| Formula | Symmetry | Method | Mean Fermi velocity [10⁵ m/s] |
|---|---|---|---|
| CaCuS2 | P4/mmm | PW91 | 7.118 |